{"formula": "hexagonal YTiB₄", "sg": "P6/mmm", "xc": "r2SCAN", "Vzz at the B nucleus [×10²¹ V/m²]": 0.35, "B-site field-gradient asymmetry parameter": 0.00, "B quadrupolar coupling magnitude [MHz]": 0.342, "highest zero-field quadrupole resonance frequency of the B nuclei [MHz]": 0.171}
{"formula": "monoclinic La₆Ru₂Zn", "sg": "C2/m", "xc": "r2SCAN", "spectral extent of optical hyperbolicity [eV]": 0.00, "average interband dielectric loss factor ε″ over the 800–2500 nm band": 47}
{"formula": "monoclinic Ti₂GaSi", "sg": "P2₁/m", "xc": "r2SCAN", "R at λ = 450 nm [%]": 48, "R at λ = 550 nm [%]": 51, "R at λ = 633 nm [%]": 51, "R at λ = 650 nm [%]": 50}
{"formula": "orthorhombic InCrBr₄", "sg": "Cccm", "xc": "r2SCAN+U+rVV10", "mean atomic volume [Å^3/atom]": 29.5}
{"formula": "monoclinic Na₂SbAsTe₄", "sg": "P2/m", "xc": "r2SCAN+rVV10", "calculated band gap [eV]": 0.65}
{"formula": "rhombohedral Ag₆Zn", "sg": "R3̄m", "xc": "r2SCAN", "ρλ product along the least favorable axis [×10⁻¹⁶ Ω m²]": 9.76}
{"formula": "Cs2TlIrCl6", "sg": "Fm-3m", "xc": "r2SCAN + spin-orbit coupling", "hole-band spin splitting [meV]": 0.00, "spin-splitting coefficient αVB [eV Å]": 0.00, "conduction-electron spin splitting [meV]": 0.00, "spin-splitting coefficient αCB [eV Å]": 0.00}
{"formula": "triclinic C₁₁H₆ClMnO₄S", "sg": "P1̄", "xc": "r2SCAN+rVV10", "3d orbital population per Mn atom (occupied states)": 6.0, "centroid of the occupied Mn 3d PDOS (E_VBM = 0) [eV]": -1.73, "1s orbital population per H atom (occupied states)": 0.7, "centroid of the occupied H 1s PDOS (E_VBM = 0) [eV]": -5.73, "2p orbital population per C atom (occupied states)": 2.6, "centroid of the occupied C 2p PDOS (E_VBM = 0) [eV]": -5.09}
{"formula": "monoclinic CsLaCoCl₆", "sg": "C2", "xc": "r2SCAN+U+rVV10", "magnetization M [Bohr magnetons per atom]": 0.33}
{"formula": "lanarkite (monobasic lead sulfate)", "xc": "r2SCAN shifted to the HSE06 gap", "n∞": 1.95, "ε_inf": 3.81, "refractive index at 589 nm": 1.99, "long-wavelength birefringence": 0.069, "589 nm birefringence": 0.075, "Abbe number": 31, "expt.": "refractive index = 2.007 (lanarkite, at 589 nm)"}
{"formula": "monoclinic Tl₂CuNpCl₈", "sg": "P2/m", "xc": "r2SCAN+rVV10 shifted to the HSE06 gap", "n∞": 2.00, "ε_inf": 4.02, "refractive index at 589 nm": 2.24, "long-wavelength birefringence": 0.176, "589 nm birefringence": 0.305, "optical absorption edge at 1 μm⁻¹ (direct transitions only) [eV]": 1.88}
{"formula": "Nb4MoGe3", "sg": "I4/mcm", "xc": "r2SCAN", "average interband dielectric loss factor ε″ over the 800–2500 nm band": 40}